| compound | space group | case | theory | calculated band gap [eV] |
|---|---|---|---|---|
| monoclinic Cs$_{2}$In$_{2}$As$_{2}$O (110) | C2/m | t$_{film}$ = 12.1 Å | PBEsol | 0.90 |
| Zr$_{2}$WVC$_{4}$ | - | slab model of the (11-20) surface, thickness of about 8 Å, with substitution of the outermost Zr by Ta | HSE06 | 0.00 |